First-principles data

Formula & Symmetry & Theory & Electron effective mass [electron masses] \\
\hline
As2GeLi2 & P21/c, #14 & r²SCAN & 0.70 \\
Cl6K2S & Fm-3m, #225 & r²SCAN+rVV10 & 0.49 \\
C14H15ClN2 & P21, #4 & r²SCAN+rVV10 & 11.00 \\
In5AtBr4 & C2/m & r²SCAN+rVV10 & 0.35 \\